Calculated properties

the gas-phase ligand exchange SiH2(CH3)2 + SiH4 → SiH3CH3 + SiH3CH3; transition-state theory with Eckart tunneling on PBE0-D3(BJ)//ωB97X-D3(BJ) (remark: not checked against measurements); log₁₀[k_∞(100 °C)/(cm³ molec⁻¹ s⁻¹)] -51.9; log₁₀[k_∞(200 °C)/(cm³ molec⁻¹ s⁻¹)] -43.7; log₁₀[k_∞(300 °C)/(cm³ molec⁻¹ s⁻¹)] -38.4; log₁₀[k_∞(400 °C)/(cm³ molec⁻¹ s⁻¹)] -34.6
V_O in a-In-Si-O (In:Si = 5:1), E_F = E_CBM, μ = ½E(O2); HSE06 (relaxed in HSE06) (remark: a learned potential made the glass; not checked against measurements); formation energy spread (1σ) over sites at charge +2 0.80 eV
subsurface interstitial O under the Pt(111) surface, the most weakly bound atom of an adsorbed layer of 14.8 O atoms/nm² (7 per cell), with the others left on the surface, most stable site up to 2.15 Å deep; rev-vdW-DF2 (remark: a host atom moved far off its site; metastable, as a structure with a displaced host atom lies lower); z(O) − z(top atoms of clean surface) -0.51 Å; distance from the oxygen atom to its nearest platinum neighbor 1.96 Å; r(O···O) to the closest other O in the layer 2.62 Å; net charge on oxygen (Bader partitioning) -0.75 e
Si (001) (2×1 phase, H-capped elsewhere), band of the bend of GeH bonded to Ge and two Si (2 modes per cell) at the reacting site after the step SiH3CH3(g) → SiH2CH3* + H* (at the two atoms of one dimer (bare Ge and bare Ge)), 2.4 nm² per periodic cell; rev-vdW-DF2 (remark: not checked against measurements; the product may have lower forms); infrared band strength per cell for out-of-plane polarisation 0.5 km/mol
[Co(H3SiO4)2(H2O)4]+ in water, octahedral, singlet, ligand bound by 2 O, protonated at O ×6; ligand, in any protonation state: silicate; ωB97M-V/SMD//B3LYP-D4 with no outer waters; net atomic charge of cobalt from intrinsic atomic orbitals 1.50 e; mean IAO partial charge per coordinated H3SiO4 -0.59 e; average IAO charge per water ligand 0.17 e; q_IAO(most positive H) 0.446 e
TaC/Al0.75Y0.25N/TaC stack in short circuit ((0001)-oriented wurtzite film, C-terminated (111) electrodes), monodomain ordered-alloy ferroelectric (zigzag minority-cation chains) 8 cation layers thick, B1 TaC constrained to its in-plane lattice, abrupt interfaces; RPBE on r²SCAN+rVV10 geometries (remark: the same calculation in HSE06 missed its lab check; the electrode is strained by up to 6.2%); Φ_n (P pointing away from the interface) 0.95 eV; Φ_n (P pointing toward the interface) 1.80 eV; hole Schottky barrier height with polarization pointing away from the interface 1.90 eV; Schottky barrier for holes Φ_Bp (P toward the contact) 1.05 eV
vacant O site near the interface of the HfO2/SiO2 stack on the (001) face of Si, 0.1 Å into amorphous HfO2 from interface 3 (the second SiO2/HfO2 interface), site bonded to 2 Hf + 1 Si; DFT-HSE06 (remark: one site in one model; this method missed its lab check); Fermi contact coupling of 29Si at the atom carrying the most spin, charge state +1 -1203.1 MHz
step with initial state cyclo[CCHCHCHCHCH]* and final state CHCHCHCHCHC* on Co (0001); harmonic transition-state theory on rev-vdW-DF2 (remark: this method missed its lab check on barriers); log10 k_fwd (s⁻¹) at 200 °C 5.7; log10 k_fwd (s⁻¹) at 300 °C 6.9; log10 k_fwd (s⁻¹) at 400 °C 7.8; base-10 logarithm of the reverse reaction rate constant in s⁻¹ at 300 °C 6.5